Task: estimate the r2SCAN+rVV10 result for Tl2HgSiSe4 (I-42m).
Answer: formation enthalpy -0.47 eV per atom

Q: What does HSE06+D3 give for ordered GaSb$_{0.5}$P$_{0.5}$ (I$\bar{4}$2d)?
A: The volume is 23.3 Å³/atom.

Q: What does r2SCAN give for the (310) facet of skutterudite Ru₄TbP₁₂?
A: The surface energy per unit area is 1.50 J/m^2.

Task: estimate the r2SCAN+D4 result for Zn8MoP8Se7S16 (Cm).
Answer: magnetization M 0.00 μB per atom

Q: What does r2SCAN give for Va$_{\mathrm{S}}$ (q = 0) in Cu$_{2}$BeGeS$_{4}$ (I$\bar{4}$) (S-rich regime)?
A: The defect formation energy is 2.43 eV.

Task: estimate the r2SCAN result for La$_{5}$PdSe$_{4}$ (I4/m).
Answer: volume 28.6 Å³/atom

Q: What does r2SCAN+rVV10 give for the (0001) surface of BiSb2Te3 (P-3m1)?
A: The surface energy per unit area is 0.16 J/m^2.

Task: estimate the r2SCAN result for P$_{\mathrm{i}}$ in Ta$_{3}$W (Immm).
Answer: volume occupied by a single inserted P atom 17.8 Å^3 and change in total magnetic moment of the cell on adding one P atom 0.00 μB

Q: What does r2SCAN give for Fe3CoAl4 (I4/mmm)?
A: The formation enthalpy is -0.26 eV per atom.

Task: estimate the r2SCAN result for the (10-11) surface of AlTi3N2 (P63/mmc).
Answer: surface energy per unit area 1.98 J/m^2

Task: estimate the r2SCAN result for the (010) surface of Mg4NiSn (Immm) (no spin).
Answer: E$_{vac}$ − E$_{F}$ 3.63 eV

Task: estimate the r2SCAN result for the (1 0 1) surface plane of BaLaCuS$_{3}$ (Pnma).
Answer: ionization energy 4.28 eV

Q: What does r2SCAN give for Sc$_{10}$In$_{3}$Te$_{3}$ (P$\bar{6}$2m)?
A: The G-modulus is 47 GPa and the modulus of elasticity in tension is 116 GPa.

Task: estimate the HSE06 result for Va$_{\mathrm{O}}$ (q = 0) in Tl$_{2}$TiGe$_{3}$O$_{9}$ (P6$_{3}$/m).
Answer: ΔM$_{tot}$ per vacancy 0.00 μB

Task: estimate the HSE06 result for Cu$_{2}$CdSn$_{3}$S$_{8}$ (R$\bar{3}$m).
Answer: computed band-gap energy 1.50 eV

Q: What does the study of a defect (r2SCAN+rVV10, against HSE06's band edges) give for Li$_{\mathrm{i}}$ in tetraarsenic triselenide (Pnma)?
A: The defect formation energy at mid-gap under the most favorable growth conditions is 1.03 eV and the formation energy of the interstitial with the Fermi level at midgap, referenced to the pure element is -1.07 eV.

Q: What does r2SCAN give for LaCoGe (P4/nmm)?
A: The bulk modulus B is 63 GPa.

Task: estimate the r2SCAN result for the (0 3 1) surface plane of Y$_{3}$InO$_{6}$ (P1).
Answer: surface energy per unit area 1.34 J/m^2

Task: estimate the r2SCAN result for the (1 1 0) surface plane of NbGe (Immm).
Answer: surface energy per unit area 1.51 J/m^2

Q: What does r2SCAN give for Co2RuSn2 (Pmma)?
A: The magnetization M is 0.64 μB per atom.

Q: What does r2SCAN give for ZrSi2-type hafnium digermanide?
A: The orientationally averaged coefficient of linear thermal expansion α$_{L}$ at 300 K from fully quasiharmonic r²SCAN calculations is 10.9 ppm/°C and the fraction of the positive contribution to thermal expansion canceled by modes with negative Grüneisen parameters at 300 K (r2SCAN) is 0.00 %.

Task: estimate the r2SCAN result for the (110) surface of SrLaGa3O7 (Cmm2).
Answer: surface energy per unit area 1.53 J/m^2

Task: estimate the r2SCAN result for Co$_{2}$Pd (I4/mmm).
Answer: highest magnetic moment on any atom 2.06 μB, magnetization 1.32 T, abs(P(E$_{F}$)) 65 % and energy change from FM to the most stable non-FM ordering 32 meV per magnetic atom

Task: estimate the r2SCAN+rVV10 result for the (0 0 1) surface plane of ordered InSb$_{0.5}$As$_{0.5}$ (I$\bar{4}$2d).
Answer: surface energy per unit area 0.75 J/m^2